Calculated properties

CaMgGeO4 in Pnma | r²SCAN (remark: without LO-TO splitting) | maximum zone-center phonon frequency (no LO-TO splitting) 778 cm^-1
alpha-Cu2V2O7 | r²SCAN | maximum phonon frequency 992 cm^-1 | maximum longitudinal phonon frequency at the Gamma point 992 cm^-1 | mean phonon frequency 382 cm^-1 | Debye temperature from the first moment of the phonon density of states 733 K | widest phononic band gap 127 cm^-1 | ZPE 71.1 meV/atom
Cs2Pb2O3 in I213 | r²SCAN+rVV10 | maximum phonon frequency 627 cm^-1 | maximum longitudinal phonon frequency at the Gamma point 623 cm^-1 | mean phonon frequency 175 cm^-1 | Debye temperature from the first moment of the phonon density of states 336 K | widest phononic band gap 180 cm^-1 | ZPE 32.6 meV/atom
Rb4PbO4 in P-1 | r²SCAN | electronic part of the relative permittivity (εel) 3.00 | ε_ion 5.28 | n 1.73 | birefringence 0.032 | sub-bandgap reflectance 0.072 | electronic polarizability 20.1 Å³ per formula unit
ZrGeTe3Se in Cmc21, conduction electrons | r²SCAN + spin-orbit coupling (remark: The undoped crystal's own electrons and holes change the coefficient by 10 μV/K or more up to 10¹⁸ per cm³ at 600 K and up to 10¹⁹ at 900 K, and the second set's often at heavier doping and lower temperature too. Those values hang on the gap, and on giving electrons and holes the same relaxation time. r2SCAN usually makes a gap too narrow. HSE06 gives these bands a gap of 0.84 eV) | (PF/τ)_max (300 K) 7.7 ×10¹⁰ W/(m K² s) | (PF/τ)_max (600 K) 17 ×10¹⁰ W/(m K² s) | (PF/τ)_max (900 K) 23 ×10¹⁰ W/(m K² s)
CrB-type HfAl | r²SCAN | temperature coefficient of resistivity at 300 K 0.36 % per K | electrical resistivity at 77 K 4.5 μΩ cm | 300 K resistivity of a 8 nm line along the most conductive of the three axes 20 μΩ cm | current-weighted MFP at 300 K 5.6 nm | τ_Drude (300 K) 8.5 fs | electronic thermal conductivity from the Wiedemann–Franz law at 300 K 29 W m⁻¹ K⁻¹
BaSr2AlO4F in I4/mcm, electrons | HSE06 + spin-orbit coupling | maximum power factor divided by relaxation time at 300 K with a Seebeck coefficient magnitude of at least 100 μV/K 10 ×10¹⁰ W/(m K² s)
SrB2C2 in I4/mcm | r²SCAN | rms vibrational amplitude of strontium along a single axis at T = 298 K 0.072 Å | rms vibrational amplitude of boron along a single axis at T = 298 K 0.065 Å | rms vibrational amplitude of carbon along a single axis at T = 298 K 0.071 Å